DFT results

Task: estimate the DD-r²SCAN result for interstitial B in monoclinic HfO2 (P21/c) (net spin 1 μB at charge +2 and 0 μB at charge +1, in a metastable form at charge +1) (remark: one charge is never the lowest (negative U); such values missed their lab check).
Answer: 0 K emission peak width (FWHM) for capture of a CBM electron by the +2 charge state 0.53 eV

Q: What does DD-r²SCAN give for palladium replacing aluminum in sapphire (aluminium oxide) (total magnetic moment 1 μB for q = 0 and 2 μB for q = -1) (remark: such values missed their lab check)?
A: The 0 K emission peak width (FWHM) for capture of a CBM electron by the 0 charge state is 0.82 eV and the photoluminescence linewidth at 0 K for recombination of a valence-band hole with the defect in charge state -1 is 0.70 eV.

Q: What does HSE give for a silicon monovacancy neighboring a carbon monovacancy in 4H-carborundum (at the h site of C and the k site of Si, spin moment 0 μB in charge state -2 and 1 μB in charge state -3) (remark: such values missed their lab check)?
A: The photoluminescence linewidth at 0 K for recombination of a valence-band hole with the defect in charge state -3 is 0.36 eV.

Q: What does DD-r²SCAN give for chromium replacing silicon in beta-trisilicon tetranitride (total magnetic moment 2 μB for q = 0 and 3 μB for q = -1) (remark: such values missed their lab check)?
A: The 0 K emission peak width (FWHM) for capture of a CBM electron by the 0 charge state is 0.64 eV and the photoluminescence linewidth at 0 K for recombination of a valence-band hole with the defect in charge state -1 is 0.62 eV.

Q: What does HSE give for iron on a lattice site in germanium (Ge) (total magnetic moment 5 μB for q = -1 and 4 μB for q = -2) (remark: such values missed their lab check)?
A: The 0 K emission peak width (FWHM) for capture of a CBM electron by the -1 charge state is 0.06 eV and the photoluminescence linewidth at 0 K for recombination of a valence-band hole with the defect in charge state -2 is 0.06 eV.

Q: What does HSE give for Ru on Zr's site in monoclinic ZrO2 (P21/c) (net spin 2 μB at charge 0 and 1 μB at charge -1) (remark: such values missed their lab check)?
A: The 0 K emission peak width (FWHM) for capture of a CBM electron by the 0 charge state is 0.54 eV.

Q: What does r²SCAN give for a vacancy of O in beta-Ga2O3 (C2/m) (on the O site with 3 Ga neighbours at a mean 1.91 Å, net spin 1 μB at charge +1 and 0 μB at charge 0, in a metastable form at charge 0) (remark: one charge is never the lowest (negative U); the host also self-traps holes; such values missed their lab check)?
A: The photoluminescence linewidth at 0 K for recombination of a valence-band hole with the defect in charge state 0 is 0.50 eV.

Task: estimate the HISS result for selenium on a lattice site neighboring antimony on a lattice site in elemental silicon (Si) (total magnetic moment 0 μB for q = +1 and 1 μB for q = 0) (remark: it has rearranged away from the named sites; such values missed their lab check).
Answer: photoluminescence linewidth at 0 K for recombination of a valence-band hole with the defect in charge state 0 0.08 eV

Task: estimate the r²SCAN result for an indium monovacancy in c-indium sesquioxide (on In bonded to 6 O at 2.19 Å on average, magnetization 2 μB per cell at charge +1 and 1 μB per cell at charge 0) (remark: the same atoms are lower as another defect; such values missed their lab check).
Answer: 0 K emission peak width (FWHM) for capture of a CBM electron by the +1 charge state 0.36 eV

Q: What does HISS give for a phosphorus monovacancy in indium(III) phosphide (InP) (total magnetic moment 0 μB for q = +3 and 1 μB for q = +2) (remark: one charge is never the lowest (negative U); such values missed their lab check)?
A: The 0 K emission peak width (FWHM) for capture of a CBM electron by the +3 charge state is 0.15 eV.

Task: estimate the HISS result for an interstitial hydrogen atom neighboring a zinc monovacancy in indium gallium zinc oxide (InGaZnO$_{4}$) (P2/m) (ordered cations, spin moment of 1 μB in the +2 charge state and 0 μB in the +1 charge state) (remark: such values missed their lab check).
Answer: 0 K emission peak width (FWHM) for capture of a CBM electron by the +2 charge state 0.53 eV

Task: estimate the DD-r²SCAN result for Ge on N's site in wurtzite GaN (P63mc) (net spin 1 μB at charge 0 and 0 μB at charge -1) (remark: such values missed their lab check).
Answer: 0 K emission peak width (FWHM) for capture of a CBM electron by the 0 charge state 0.41 eV and photoluminescence linewidth at 0 K for recombination of a valence-band hole with the defect in charge state -1 0.38 eV

Q: What does DD-r²SCAN give for an interstitial gold atom in alpha-quartz silicon dioxide (total magnetic moment 0 μB for q = +1 and 1 μB for q = 0) (remark: one charge is never the lowest (negative U); such values missed their lab check)?
A: The 0 K emission peak width (FWHM) for capture of a CBM electron by the +1 charge state is 0.60 eV and the photoluminescence linewidth at 0 K for recombination of a valence-band hole with the defect in charge state 0 is 0.55 eV.

Q: What does HSE give for an interstitial hydrogen atom in aluminium nitride (AlN) (total magnetic moment 1 μB for q = 0 and 0 μB for q = -1) (remark: one charge is never the lowest (negative U); such values missed their lab check)?
A: The 0 K emission peak width (FWHM) for capture of a CBM electron by the 0 charge state is 0.76 eV and the photoluminescence linewidth at 0 K for recombination of a valence-band hole with the defect in charge state -1 is 0.63 eV.

Q: What does DD-r²SCAN give for tungsten replacing gallium in gallium(III) phosphide (GaP) (total magnetic moment 2 μB for q = +1 and 1 μB for q = 0) (remark: such values missed their lab check)?
A: The 0 K emission peak width (FWHM) for capture of a CBM electron by the +1 charge state is 0.12 eV and the photoluminescence linewidth at 0 K for recombination of a valence-band hole with the defect in charge state 0 is 0.12 eV.

Q: What does DD-r²SCAN give for gallium replacing hafnium in ordered Hf$_{0.5}$Zr$_{0.5}$O$_{2}$ (Pc) (total magnetic moment 0 μB for q = -1 and 1 μB for q = -2) (remark: one charge is never the lowest (negative U); the host also self-traps holes; such values missed their lab check)?
A: The photoluminescence linewidth at 0 K for recombination of a valence-band hole with the defect in charge state -2 is 0.52 eV.

Task: estimate the HISS result for Al on La's site in hexagonal La2O3 (P-3m1) (net spin 0 μB at charge 0 and 1 μB at charge -1) (remark: depends on the cell's size; the host also self-traps holes; such values missed their lab check).
Answer: photoluminescence linewidth at 0 K for recombination of a valence-band hole with the defect in charge state -1 0.48 eV

Task: estimate the DD-r²SCAN result for Ti on Ga's site in zinc-blende GaAs (F-43m) (net spin 0 μB at charge +1 and 1 μB at charge 0) (remark: such values missed their lab check).
Answer: 0 K emission peak width (FWHM) for capture of a CBM electron by the +1 charge state 0.12 eV and photoluminescence linewidth at 0 K for recombination of a valence-band hole with the defect in charge state 0 0.12 eV